Simulation summary

r2SCAN+rVV10 gives a film of trigonal Te (10-10) on tetragonal TmOI (001) a work of interfacial separation of 0.200 J m-2, a smallest cross-interface atomic separation of 3.81 Å and a dipole potential step across the interface of 0.0957 eV.